Computed values

ωB97M-V/C-PCM//B3LYP-D4 predicts that the Si(OSiH3)3-NHSiH3 + H2PO4⁻ reaction in water (Si–N cleavage, silicon oxynitride cluster model) (explicit solvation by 3 further H2O, 1 mol dm⁻³ etchant, by an associative mechanism) (remark: this method missed its lab check) has a Gibbs energy of the product complex relative to the separated reactants (25 °C) of 7.8 kJ/mol.
DFT-HSE06 predicts that substitutional Ta on the Hf site neighboring the H interstitial in HZO (HfZrO4) in Pc, no. 7 (total spin moment of 1 μB in the -1 charge state and 0 μB in the -2 charge state, with a metastable structure in the -1 charge state) (remark: a lower electronic state was found; such energies were too low in their lab check) has a vertical photoionization energy (electron release from charge -2) of 2.09 eV.
LAK on r²SCAN geometries gives an In atom (bonded to 5 O; 3.74 Å from the defect) at an O vacancy holding one H (charge +1; as H on metal; the missing O was bonded to 1 In, 1 Ga and 1 Zn; nearest metals Zn at 1.8 Å, In at 2.0 Å, Ga at 2.5 Å, Ga at 3.3 Å and In at 3.7 Å) in InGaZnO4 (amorphous, quench rate = 3 K/ps) (remark: such values missed their lab check, which had only other elements; a learned potential made the glass) a quadrupole coupling C_Q of ¹¹⁵In of 114 MHz.
DFT-r2SCAN gives Ge on Si's site next to interstitial F in diamond cubic Si in Fd-3m (net spin 1 μB at charge 0 and 0 μB at charge -1, in a metastable form at charge -1) (remark: one charge is never the lowest (negative U); it has rearranged away from the named sites; the pair isn't bound at some charges; one charge would lose its carrier to a band; such barriers missed their lab check, and real ones can be far lower) a classical capture barrier from the configuration-coordinate curves (electron capture at charge 0) of 0.12 eV.
one-shot HSE06 on r²SCAN+rVV10 orbitals and geometries gives an isolated slab with 6 metal-atom layers built from bulk ferroelectric Pca21 ZrO2 in the (001) orientation (polar axis [001], (1×2) surface cell of 53 Å² with 2 × (OH⁻ adsorbed on the P+ surface, H⁺ on the P− surface) and 2 Lu_Zr + 1 V_O, dopants at the slab center) (remark: not checked against measurements; the doped film is only metastable; sensitive to the arrangement of H; the k-mesh can miss a band edge; 4f levels left out) an ionisation energy (polarization's positive face) of 7.35 eV, an ionisation energy (polarization's negative face) of 7.82 eV, an electron affinity (polarization's positive face) of 2.14 eV, an electron affinity (polarization's negative face) of 2.61 eV and a computed band gap (counting any surface states) of 5.21 eV.
DD-PBE0 on HSE06 geometries predicts that substitutional Lu on the Hf site neighboring substitutional Nb on the Hf site in monoclinic hafnium oxide in P2_1/c, no. 14 (charge -1, spin 1/2, about C1 symmetry, nucleus: Hf with 7 O at 2.06 to 2.25 Å, 3.44 Å from the atom with the most spin) (remark: hardly checked against measurements for such a metal; the isotropic part lacks core polarization) has an isotropic ¹⁷⁷Hf hyperfine coupling a of 7.83 MHz and an axial ¹⁷⁷Hf hyperfine coupling b (A∥ = a + 2b) of -0.17 MHz.
LAK on r²SCAN geometries gives a Zn atom (bonded to 5 O at 1.92 to 2.33 Å) in amorphous Ga-Zn mixed oxide with a molar Ga-to-Zn ratio of 2:1 (quenched sample no. 7, free of defects) (remark: such values missed their lab check; a learned potential made the glass) a quadrupole coupling C_Q of ⁶⁷Zn of 27.4 MHz.
RPBE//r²SCAN+rVV10 predicts that the removal of one surface atom as AlCl3(g) on AlN(10-10) with one NH2 on each top Al and one H on each top N, after adsorption of 8.6 HCl per nm² (0.93 nm² surface cell) (remark: not checked against measurements; a rebuilt layer, which a real surface needn't reach; an upper bound) has a removal energy (at the easiest site found, with any ligands taken from the surface) of 1.46 eV.
LAK with a full core hole on r²SCAN geometries predicts that an O atom (neighbours Zn at 1.96 Å (which has 4 O), In at 2.13 Å (6 O), In at 2.13 Å (6 O), In at 2.18 Å (6 O)) in amorphous indium gallium zinc oxide with an atomic ratio of In:Ga:Zn = 3:1:1 (pristine structure from quench run 6, 1 eV line broadening, absolute energy scale set by the measured peak of ZnO) (remark: such values missed their lab check; a learned potential made the glass) has an onset of the O K-edge absorption (where the cross-section reaches 0.25 Mb) of 532.01 eV, a centroid of the O K-edge absorption (over 528 to 548 eV) of 538.55 eV, a peak energy of the O K-edge absorption (1st of 2 peaks) of 533.8 eV and a peak energy of the O K-edge absorption (2nd of 2 peaks) of 538.1 eV.
DFT-HSE06 predicts that Ag on Ga's site in CuAu-I ordered InGaAs2 in P-4m2 (net spin 0 μB at charge 0 and 1 μB at charge -1) (remark: the spin is unsure; from an extrapolated curve; such barriers missed their lab check, and real ones can be far lower) has a classical capture barrier from the configuration-coordinate curves (hole capture at charge -1) of 0.03 eV.
r²SCAN ΔSCF on r²SCAN+rVV10 geometries gives an F atom (bonded to C; one of 3 alike) of intact adsorbed CF3I on bare Cu(111) (coverage 1.14 per nm²) (remark: its lab check passed, but had no case like this; a charge-transfer final state, so the main line may lie higher) a core-level F 1s binding energy (from the Fermi level, calibrated to one measured line) of 687.52 eV.
harmonic transition-state theory on rev-vdW-DF2 gives cyclo[C(O)CCH2CHCCCH2CH2]* → cyclo[C(O)CCHCHCCCH2CH2]* + H* on Ir(100) (remark: this method missed its lab check on barriers) a log10 of the forward rate constant in s⁻¹ (200 °C) of 7.6, a log10 of the forward rate constant in s⁻¹ (300 °C) of 8.6, a log10 of the forward rate constant in s⁻¹ (400 °C) of 9.4 and a log10 of the backward rate constant in s⁻¹ (300 °C, per site at unit coverages) of 6.2.
ωB97M-V/SMD//B3LYP-D4 with no outer waters predicts that the aqueous conversion of [In(C4H4O6)(OH)(H2O)4] (octahedral, singlet, ligand bound by 1 carboxyl O, protonated at alcohol O ×2) to [In(C4H4O6)(OH)(H2O)3] (octahedral, singlet, ligand bound by 1 alcohol OH and 1 carboxyl O, protonated at alcohol O and coordinated alcohol O) (balanced by liquid water; ligand, in any protonation state: L-tartrate) (remark: not checked against measurements) has a standard Gibbs energy change at 25 °C of 7.3 kJ/mol.
HSE06-D3(BJ)//r²SCAN+rVV10 gives the reaction Al* + 3 F* + SiCl4(g) → Al vacancy + AlF2Cl(g) + SiFCl3(g) at a top Al atom (originally bonded to 6 F) on alpha-AlF3 (01-12), 6-fold coordinated site (1.92 nm² surface cell) (remark: r2SCAN+rVV10 missed its lab check on which materials etch) an overall reaction energy per atom removed of 5.02 eV.
optB88-vdW//rev-vdW-DF2 gives the reaction AlH(Me-amd)* → Al(Me-amd)* + H* on Ni(111) (Me-amd: N,N'-dimethylacetamidinate) (remark: the same calculation in rev-vdW-DF2 missed its lab check; no saddle, as the path falls straight to the products) an energy of the proposed path's top above the adsorbed reactant of 0.22 eV.
r²SCAN+rVV10 gives Be/Si co-doped rocksalt AlN with 8.33% Be and 8.33% Si on the cation sites (no applied stress, one SQS realization with cell contents Al40Be4Si4N48) (remark: this method missed its lab check) an energy relative to the wurtzite phase of 370.0 meV per formula unit.